Computed values

Compound	Space group	Theory	Result
tetragonal TaNb8	I4/mmm	DFT-r2SCAN	n(Ta 5d) per atom summed over filled states 3.9; band center ε_5d − E_F of occupied Ta states -1.68 eV; n(Nb 4d) per atom summed over filled states 4.2; band center ε_4d − E_F of occupied Nb states -1.64 eV
HoAuIn	P-62m	DFT-r2SCAN	n(In 5p) per atom summed over filled states 2.4; band center ε_5p − E_F of occupied In states -2.88 eV
monoclinic Na2ZrGeSe4	P2/m	DFT-r2SCAN	n(Zr 4d) per atom summed over filled states 2.6; n(Ge 4s) per atom summed over filled states 1.9; centroid of the occupied Ge 4s PDOS (E_VBM = 0) -6.64 eV; n(Ge 4p) per atom summed over filled states 1.9; n(Se 4p) per atom summed over filled states 4.8; centroid of the occupied Se 4p PDOS (E_VBM = 0) -2.88 eV
tetragonal Au2S	P4/nmm	r2SCAN+rVV10	n(Au 5d) per atom summed over filled states 9.6; band center ε_5d − E_F of occupied Au states -4.05 eV; n(S 3p) per atom summed over filled states 4.6; band center ε_3p − E_F of occupied S states -4.64 eV
monoclinic Nb2Pt2InAl	Pm	DFT-r2SCAN	n(In 5p) per atom summed over filled states 2.4; centroid of the occupied In 5p PDOS (E_VBM = 0) -2.59 eV; n(Al 3p) per atom summed over filled states 2.3; centroid of the occupied Al 3p PDOS (E_VBM = 0) -2.63 eV
tetragonal YIn2Bi	P4/mmm	r2SCAN+rVV10	n(Bi 6s) per atom summed over filled states 1.7; band center ε_6s − E_F of occupied Bi states -11.18 eV; n(Bi 6p) per atom summed over filled states 3.2; band center ε_6p − E_F of occupied Bi states -3.32 eV
orthorhombic LaPd3Ge	Cmcm	DFT-r2SCAN	n(La 5d) per atom summed over filled states 1.9; band center ε_5d − E_F of occupied La states -2.78 eV; n(La 4f) per atom summed over filled states 0.2; band center ε_4f − E_F of occupied La states -2.29 eV; n(Pd 4d) per atom summed over filled states 9.3; band center ε_4d − E_F of occupied Pd states -3.31 eV
Ag2NiPdF6	P-1	r2SCAN+U	n(Ag 4d) per atom summed over filled states 9.9; centroid of the occupied Ag 4d PDOS (E_VBM = 0) -1.20 eV; n(Ni 3d) per atom summed over filled states 8.1; centroid of the occupied Ni 3d PDOS (E_VBM = 0) -3.02 eV; n(Pd 4d) per atom summed over filled states 8.4; centroid of the occupied Pd 4d PDOS (E_VBM = 0) -1.93 eV
LaFe3Al2	P6/mmm	DFT-r2SCAN	n(Al 3p) per atom summed over filled states 2.4; band center ε_3p − E_F of occupied Al states -2.92 eV
rock-salt ZnSe	-	DFT-r2SCAN	n(Zn 3d) per atom summed over filled states 10; band center ε_3d − E_F of occupied Zn states -6.80 eV; n(Se 4p) per atom summed over filled states 5.2; band center ε_4p − E_F of occupied Se states -2.66 eV
tetragonal Ba2MnPd3As4	P-4m2	DFT-r2SCAN	n(As 4s) per atom summed over filled states 1.7; band center ε_4s − E_F of occupied As states -10.96 eV; n(As 4p) per atom summed over filled states 4.0; band center ε_4p − E_F of occupied As states -3.12 eV
RbNb3O6(TeO3)2	Pbcm	DFT-r2SCAN	n(Te 5p) per atom summed over filled states 1.8; centroid of the occupied Te 5p PDOS (E_VBM = 0) -3.99 eV; n(O 2p) per atom summed over filled states 4.9; centroid of the occupied O 2p PDOS (E_VBM = 0) -2.28 eV
AgAu6In	Amm2	DFT-r2SCAN	n(In 5p) per atom summed over filled states 2.5; band center ε_5p − E_F of occupied In states -4.23 eV
KBi3O4Cl2	Cmcm	DFT-r2SCAN	n(K 3p) per atom summed over filled states 6.0; centroid of the occupied K 3p PDOS (E_VBM = 0) -11.28 eV; n(Bi 6s) per atom summed over filled states 1.7; centroid of the occupied Bi 6s PDOS (E_VBM = 0) -8.10 eV; n(Bi 6p) per atom summed over filled states 1.4; centroid of the occupied Bi 6p PDOS (E_VBM = 0) -3.05 eV
trigonal La2Pd4InGa	P-3m1	DFT-r2SCAN	n(Ga 4p) per atom summed over filled states 2.1; band center ε_4p − E_F of occupied Ga states -2.65 eV
cubic Tm4Ir7Ge6	Im-3m	DFT-r2SCAN	n(Ge 4p) per atom summed over filled states 2.9; band center ε_4p − E_F of occupied Ge states -3.88 eV